{"formula": "F11NaZnZr2", "sg": "C2/m", "xc": "HSE06", "calculated bandgap [eV]": 8.23}
{"formula": "Cu3Na3P2", "sg": "P-3m1", "xc": "r2SCAN+rVV10", "calculated bandgap [eV]": 0.83}
{"formula": "Br2LaY", "sg": "P-3m1", "xc": "r2SCAN+rVV10", "calculated bandgap [eV]": 0.00}
{"formula": "MoTe4W", "sg": "P-6m2", "xc": "HSE06", "calculated bandgap [eV]": 1.10}
{"formula": "F4GaHg", "sg": "P-1", "xc": "r²SCAN", "calculated bandgap [eV]": 3.45}
{"formula": "BBaNdO4", "sg": "Pmc21", "xc": "r²SCAN", "remark": "4f levels left out", "calculated bandgap [eV]": 3.78}
{"formula": "GaSSi", "sg": "R-3m", "xc": "HSE06", "calculated bandgap [eV]": 1.87}
{"formula": "Li3AgTe2", "sg": "P-4m2", "xc": "HSE06", "calculated bandgap [eV]": 2.64}
{"formula": "Th2CSb", "sg": "R-3m", "xc": "vdW-DF3-opt2", "calculated bandgap [eV]": 0.00}
{"formula": "LiP3Zn4", "sg": "Cm", "xc": "HSE06", "calculated bandgap [eV]": 1.02}
{"formula": "PdSiSe", "sg": "P213", "xc": "HSE06", "calculated bandgap [eV]": 0.55}
{"formula": "Cu3O8Sr3Y", "sg": "I4mm", "xc": "r²SCAN", "calculated bandgap [eV]": 0.00}